DFT results

hexagonal Ba2 Si1 Sn1 Zn2(11-20) surface (#187), 9.0 Å film
functional: HSE
remark: doubtful: it includes the strain energy of another functional's geometry
surface energy σ: 0.7 J/m^2

hexagonal potassium scandium oxide (KScO2) (#194), (11-20) facet, 6.4 Å film
functional: r2SCAN+D3(BJ)
surface energy σ: 1.2 J/m^2

InAl4PSb4 (I-4), (100) surface, 4.8 Å film
functional: r²SCAN
surface energy σ: 1.0 J/m^2

orthorhombic lithium ozonide(0 1 0) surface (#44), 9.9 Å film
functional: GGA-PBEsol
surface energy σ: 0.5 J/m^2

tetragonal intermetallic Mg6CuZn(1 0 0) surface (#139), 4.4 Å film
functional: r²SCAN
surface energy σ: 0.8 J/m^2

rhombohedral barium strontium telluride (BaSrTe2) (#160), (11-20) facet, 11.7 Å film
functional: PET-MAD-S 1.6 (machine-learned potential)
surface energy σ: 0.6 J/m^2

V4C2PS (P-6m2), (11-20) surface, 7.6 Å film
functional: HSE
remark: doubtful: it includes the strain energy of another functional's geometry
surface energy σ: 2.2 J/m^2

orthorhombic Al2 As1 P1(1 0 0) surface (#31), 3.9 Å film
functional: LDA
remark: doubtful: it includes the strain energy of another functional's geometry
surface energy σ: 0.8 J/m^2